DFT results

Crystal & Space group & Case & Method & Calculated min. direct gap [eV] \\
\hline
Si$_2$Ge$_3$ & #160 & 4.5 GPa & PBEsol & 0.847 \\
BeZn$_3$SeTe$_3$ & #38 & - & HSE12s & 2.278 \\